compound	symmetry	system	method	net moment [μB/atom]
(001)-oriented MnAlSi surface	P4/nmm, No. 129	22.8 Å thick	LDA	0.5
BaSr₃TiCoO₈	Amm2, No. 38	-	r2SCAN	0.1
FeSc₂Ge₂	Immm, No. 71	-	HISS	0.5
VSn₂Se₆	C2/m, No. 12	isolated sheet, 1-layer slab	r²SCAN+D3(BJ)	0.1
ZrVN₂	P4/mmm, No. 123	-	v2-sregTM	0.5
(112̄0)-oriented MnIr₃ surface	P6̄m2, No. 187	4.0 Å thick	PBEsol	0.1
(110)-oriented TiMnRhCo surface	F4̄3m, No. 216	8.4 Å thick	LDA	1.0
(101̄0)-oriented BaMnP₂Se₈ surface	P3̄, No. 147	10.5 Å thick	WC	0.2